Simulation summary

rev-vdW-DF2 gives a coherent epitaxial Pd layer on clean c-TaN(100) (remark: the same calculation in r2SCAN+rVV10 missed its lab check on wetting; includes a change of the substrate itself; a soft, vacancy-free slab, unlike the real crystal) an energy per atom to add monolayer 3 from the unstrained bulk metal of 0.15 eV.